With hybrid DFT (HSE06), we obtain for Sn substituting for Al in α-aluminum(III) oxide (#167) (charge 0, spin 1/2, about C3 symmetry, nucleus: O with 4 Al at 1.86 to 2.01 Å, 3.2 Å from the atom with the most spin, mean of 3 alike) (remark: this charge is never the stable one) a ¹⁷O HFC principal value Aii (lowest in magnitude) of -6.32 MHz, an intermediate-magnitude principal value of the ¹⁷O hyperfine tensor of -6.37 MHz, a ¹⁷O A-tensor eigenvalue of largest magnitude of -9.35 MHz and an A_iso^core(¹⁷O) of 0.45 MHz.
With hybrid DFT (HSE06), we obtain for P substituting for O in low quartz (silicon(IV) oxide) (charge +1, spin 1, about C1 symmetry, nucleus: O with 2 Si at 1.59 to 1.64 Å, 3.09 Å from the atom with the most spin) (remark: the ground state is unsure) a ¹⁷O HFC principal value Aii (lowest in magnitude) of -5.60 MHz, an intermediate-magnitude principal value of the ¹⁷O hyperfine tensor of -6.07 MHz, a ¹⁷O A-tensor eigenvalue of largest magnitude of -16.8 MHz and an A_iso^core(¹⁷O) of 2.92 MHz.
With hybrid DFT (HSE06), we obtain for Ti on Hf's site next to a vacancy of O in monoclinic HfO2 (P21/c) (charge -1, spin 1/2, on the O site with 3 Hf at a mean 2.08 Å, about C1 symmetry, nucleus: O with 2 Hf at 2.02 to 2.03 Å and 1 Ti at 2.06 Å, 2.06 Å from the atom with the most spin) a ¹⁷O HFC principal value Aii (lowest in magnitude) of 1.68 MHz, an intermediate-magnitude principal value of the ¹⁷O hyperfine tensor of 6.00 MHz, a ¹⁷O A-tensor eigenvalue of largest magnitude of 7.72 MHz and an A_iso^core(¹⁷O) of -0.65 MHz.
With hybrid DFT (HSE06), we obtain for F substituting for O in rutile titanium(IV) oxide (charge 0, spin 1/2, about Cs symmetry, nucleus: O with 3 Ti at 1.90 to 2.04 Å, 2.04 Å from the atom with the most spin) a ¹⁷O HFC principal value Aii (lowest in magnitude) of 0.53 MHz, an intermediate-magnitude principal value of the ¹⁷O hyperfine tensor of 4.66 MHz, a ¹⁷O A-tensor eigenvalue of largest magnitude of 5.79 MHz and an A_iso^core(¹⁷O) of -0.21 MHz.